Calculated properties

IrF₅(a) → IrF₄(a) + F(a) on IrAl(110)-Al/Ir | optB88-vdW//rev-vdW-DF2 (remark: this method puts whole depositions too far uphill) | reaction energy (each species adsorbed separately) -1.30 eV
bixbyite Dy₂O₃, La_Dy defect, on the 8a site with 6 O neighbours at a mean 2.28 Å | HSE06 (remark: this charge state isn't settled) | distance from the La atom to its nearest neighbour, O (charge +1) 2.34 Å | displacement of the La atom from the lattice site (charge +1) 0.03 Å | distance from the La atom to its nearest neighbour, O (charge 0) 2.37 Å | displacement of the La atom from the lattice site (charge 0) 0.00 Å | distance from the La atom to its nearest neighbour, O (charge -1) 2.38 Å | displacement of the La atom from the lattice site (charge -1) 0.14 Å
cubic NiAl [Pm-3m], step along [010] on the Al-terminated (100) surface, unreconstructed, one layer high, from the vicinal (501) surface with terraces 14.3 Å wide, lowest-energy edge termination in PBEsol at midway chemical potentials, whose least coordinated atom is Al with 8 neighbours, with 0.5 fewer Al atoms per period than the crystal and its terraces would have | LDA on rescaled PBEsol geometries (remark: the same calculation in r2SCAN+rVV10 missed its lab check; not converged with the slab's thickness or the k-mesh) | step formation energy per period (chemical potentials midway between the pure elements' limits) 38 meV | step formation energy per length (chemical potentials midway between the pure elements' limits) 13.4 meV/Å | step formation energy per period (Ni-rich, at pure Ni's chemical potential) -317 meV | step formation energy per period (Al-rich, at pure Al's chemical potential) 393 meV
Si(100)(2×1) with two Cl atoms per dimer (one on each Si), etch step (*Si)2(*SiCl)Si• + CH3F(g) → (*Si)2(*SiCl)SiF + CH3(g) (the dangling bond taking F from CH3F), 1.18 nm² cell | transition-state theory on r2SCAN+rVV10 (remark: this method missed its lab check on barriers; semilocal DFT tends to lower or remove radicals' barriers) | log10 of the rate of crossing the barrier in s⁻¹ (from the gas at 1 Torr, per free site, 25 °C) -2.0 | log10 of the rate of crossing the barrier in s⁻¹ (from the gas at 1 Torr, per free site, 250 °C) 0.3 | log10 of the rate of crossing the barrier in s⁻¹ (from the gas at 1 Torr, per free site, 600 °C) 1.9 | log10 of the rate constant of crossing the barrier in s⁻¹ (from the adsorbed state, 25 °C) 4.2 | log10 of the rate constant of crossing the barrier in s⁻¹ (from the adsorbed state, 250 °C) 7.6
bare Ru(0001), reaction H2 → H* + H* (dissociative adsorption), 1.01 nm² cell | rev-vdW-DF2//r2SCAN+rVV10 (remark: not checked against measurements) | adsorption energy before reaction (negative if bound) -0.51 eV | reaction energy (from the separated reactants to the product) -1.17 eV | reaction energy (from the separated reactants to the product, at the best site found) -1.22 eV
polar Pca2₁ phase of ZrO₂ with 3.12 cat.% Mg and compensating vacancies on 1.56% of O sites, clamped to the polar phase's (001) plane at +2% biaxial strain, in its own lowest orientation, one quasi-random Zr31MgO63 cell | r2SCAN+rVV10 | volume per cation site 34.63 Å³ | mean in-plane stress (positive if tensile) 5.6 GPa
amorphous Al2O3 with 7.2 OH per nm², reaction O-H* + HfCp2Me2 → O-Hf(C5H5)2Me* + CH4 (HfCp2Me2 = bis(cyclopentadienyl)dimethylhafnium), 1.11 nm² cell, gas at 10 Pa | transition-state theory on r2SCAN+rVV10 (remark: not checked against measurements; one patch of a glass that a learned potential made; the slab has a lower form) | Arrhenius activation energy of desorption of the gaseous product (250 °C) 0.10 eV | log10 of the prefactor of desorption of the gaseous product in s⁻¹ (250 °C) 13.9 | log10 of the rate constant of desorption of the gaseous product in s⁻¹ (250 °C) 12.9
hydroxylated monoclinic HfO₂ (-111) facet with 2.3 terminal OH and 2.3 μ-OH groups per nm², F atom (bonded to Hf of the surface) of intact adsorbed ClF3, coverage 0.76 per nm² | PBEsol ΔSCF on r2SCAN+rVV10 geometries (remark: not checked against measurements; partly dissociated, with a bond stretched by over 18%; at best metastable, as a reacted form is lower; less sure, as electrons probably drifted into a level that the hole pulls down) | core-level F 1s binding-energy shift (relative to F bonded to Cl in gaseous ClF3, 1.71 Å from its heavy neighbour) -2.94 eV
loss of one O atom from adsorbed HCOOH to the Mo(110) surface, leaving CHOH* and O*, at a chlorine precoverage of 5.3 atoms per nm², 1.12 nm² cell | harmonic transition-state theory on optB88-vdW//rev-vdW-DF2 (remark: the same calculation in rev-vdW-DF2 missed its lab check on clean surfaces' barriers; the barrier may be too high, as the path starts above the reactants' lowest state; the layer rearranges into a higher form than its reference, and a lower one may exist) | log10 of the backward rate constant in s⁻¹ (300 °C, per site at unit coverages) 1.1
bare TiN(100) slab, inhibitor layer of butanal (bound by butanal → C4H7O* + ½ H2), 1.78 nm² cell | rev-vdW-DF2//r2SCAN+rVV10 (remark: r2SCAN+rVV10 missed its lab check on layers' densities and losses) | saturation coverage (until sites run out or further molecules gain over 0.7 eV less than the first) 5.6 molecules per nm²
the gas-phase dissociation Hf(CF3)Cl3 → HfCl3 + CF3 | r2SCAN-D4//ωB97X-D3(BJ) (remark: not checked against measurements) | bond dissociation energy at 0 K 2.98 eV
isolated neutral Ca–Pd diatomic system, lowest electronic state found, relative to the separate atoms | scalar-relativistic ωB97M-V (remark: not checked against measurements) | interaction energy (0.25 Å apart) 9573.2 eV | interaction energy (0.3 Å apart) 6389.3 eV | interaction energy (0.35 Å apart) 4312.6 eV | interaction energy (0.4 Å apart) 3010.0 eV | interaction energy (0.45 Å apart) 2172.0 eV | interaction energy (0.5 Å apart) 1606.8 eV